Crystal & Case & Method & Remark & Result \\
\hline
(01$\bar{1}$2) face of α-AlF$_3$ after addition of one AlF$_3$ formula unit & added Al atom (originally bonded to 5 F) carrying 3 Br (the surface has 3 F fewer), surface unit cell of 1.92 nm² & r²SCAN+rVV10 & a state may be metastable & atoms-in-molecules (AIM) Bader charge of Al 2.48 e; sum of the Bader charges of the ligands -2.29 e; outward displacement of the Al atom 0.37 Å; shortest bond distance from the Al atom to the surface 1.80 Å; number of remaining Al–surface bonds 2 \\
gaseous SiH2(OMe)2⁺ & doublet, cation of: dimethoxysilane & ωB97X-D3(BJ) & - & Si–H distance (center to ligand) 1.476 Å; center-to-ligand d$_{min}$(Si–O) 1.588 Å; largest Si–O separation between centre and ligand 1.787 Å; bond angle ∠(H–Si–H) 118 degrees; smallest hydrogen–silicon–oxygen angle 95 degrees; largest H–Si–O bond angle 117 degrees \\
transfer of SiI$_3$ from adsorbed cyclo[C(CH$_3$)(SiI$_3$)CHCHCHCH] to the Si-terminated (011) face of PtSi (axis order b < a < c) to leave an adsorbed MeCp ligand & - & rev-vdW-DF2 & not checked against measurements; a pose with a barely broken bond is lower & reaction energy for separately adsorbed reactants and products -0.90 eV \\
adsorbed SiCl on tetragonal MoSi$_2$(112) (Si termination, Si precoverage 4.8 nm⁻²) & 1.24 nm² surface supercell & RPBE//rev-vdW-DF2 & the same calculation in rev-vdW-DF2 missed its lab check on clean surfaces & ΔE$_{form}$ with SiH$_4$, HCl and H$_2$ gases as the energy reference -1.02 eV \\
pair of neutral Al and Rh atoms in vacuum & lowest state found, E(AB) − E(A) − E(B) & scalar-relativistic CCSD(T) & not checked against measurements & two-body interaction energy at 0.5 Å separation 1111.0 eV; two-body interaction energy at 0.6 Å separation 631.3 eV; two-body interaction energy at 0.7 Å separation 381.7 eV; two-body interaction energy at 0.8 Å separation 239.2 eV; two-body interaction energy at 0.9 Å separation 151.3 eV; two-body interaction energy at 1 Å separation 94.61 eV \\
bare Cu(111) versus hydroxylated monoclinic ZrO2(-111), with 4.5 bridging OH per nm² & initial uptake of (cyclopentadienyl)tris(dimethylamido)hafnium with no inhibitor, precursor at 10 Pa & transition-state theory on rev-vdW-DF2//r²SCAN+rVV10 (no better than guessing on published processes) & this method missed its lab check on sticking probabilities; first steps on ideal surfaces, not a film's selectivity; this approach missed its lab check on selectivity; uptake on Cu(111) may be too high & decadic logarithm of the uptake rate ratio r(Cu(111))/r(ZrO$_2$) at 150 °C -0.9; decadic logarithm of the uptake rate ratio r(Cu(111))/r(ZrO$_2$) at 250 °C -0.2; decadic logarithm of the uptake rate ratio r(Cu(111))/r(ZrO$_2$) at 350 °C 0.4 \\
amorphous In-Ga-O with In:Ga = 3:1 & 108 O atoms, pristine structure from quench run 4 & HSE06 on r²SCAN geometries & such values missed their lab check; a learned potential made the glass & mean absolute C_Q(¹⁷O) (all sites) 3.82 MHz; mean abs(C_Q) of ¹⁷O (50 sites, O–metal CN = 3) 5.16 MHz; mean abs(C_Q) of ¹⁷O (57 sites, O–metal CN = 4) 2.67 MHz \\
4H-SiC & Pd$_\text{i}$ defect & HSE06 & a lower state may be missing; this method missed its lab check on levels & 300 K emission peak width (FWHM) for capture of a CBM electron by the +1 charge state 0.45 eV \\